DFT results

When MnNi4Ga3 (R-3m) is calculated with DFT (r2SCAN), the calculated density is 8.64 g/cc, the energy relative to competing phases is 26 meV/atom, the cohesive energy is 4.17 eV/atom and the DOS at E_F is 0.44 per eV per atom.
When Sr5Mo2N7 (P-1) is calculated with DFT (r2SCAN), the calculated density is 4.84 g/cc, the energy relative to competing phases is -12 meV/atom and the cohesive energy is 4.95 eV/atom.
We ran r2SCAN+rVV10 on a (0001)-oriented surface of SrGaGeH (P3m1) (remark: may be polar) and found that its surface energy σ is 0.8 J m-2.
When Ba2Ag2Te3 (C2/m) is calculated with hybrid DFT (HSE06), the calculated min. direct gap is 2.09 eV and the calculated band gap with SOC is 1.78 eV.
We ran DFT (r2SCAN) on a (10-10)-oriented surface of α-CaGe2 and found that its surface energy σ is 0.8 J m-2.
When pyrochlore Ce2Nd2O7 is calculated with DFT (r2SCAN), the shear modulus μ is 67 GPa and the elastic modulus (E) is 174 GPa. In the lab, Ce2Nd2O7 (C-type rare earth structure, Ia-3) shows a Young's modulus of 126 GPa (ceramic, 94.6% dense pellet, likely corrected to full density, sound velocity).
When NiSbTe (P213) is calculated with DFT (r2SCAN), the shear modulus μ is 51 GPa and the elastic modulus (E) is 128 GPa.
When Ta3AlB8 (P6/mmm) (face: (1 0 4)) is calculated with r2SCAN, with faces that a learned potential relaxed and DFT didn't, the 5 nm particle formation energy from slabs optimized with a machine learning potential rather than DFT is -0.371 eV/atom.
We ran DFT (r2SCAN) on Hf2Co2Ga (Immm) and found that its formation energy per atom is -0.4 eV/atom.
We ran DFT (r2SCAN) on a (01-12)-oriented surface of YScO2 (R-3m) and found that its workfunction is 2.3 eV.
We ran r2SCAN+rVV10 on the (001) surface of CdSnGeAsP (P1) and found that its surface energy σ is 0.7 J m-2.
When the (111) surface of K2P3 (Fmmm) is calculated with r2SCAN+rVV10, the semilocal EA is 1.88 eV and the VBM depth below vacuum (semi-local functional) is 2.74 eV.
We ran hybrid DFT (HSE06) on AgCuHgSiS4 (I-4) and found that its calculated min. direct gap is 1.50 eV and its calculated band gap with SOC is 1.49 eV.
We ran r2SCAN+rVV10 on a (1 1 -1)-oriented surface of Cd2Ge2As3P (C2) and found that its surface energy σ is 0.7 J m-2.
When ilmenite MgTiO3 is calculated with DFT (PBEsol), the formation energy per atom is -3.0 eV/atom. In experiments on it, the formation enthalpy is -1573 kJ/mol (geikielite, rhombohedral, 298 K).
We ran DFT (r2SCAN) on a (2 1 0)-oriented surface of Ta2MoBe2 (P4/mbm) and found that its workfunction is 4.6 eV.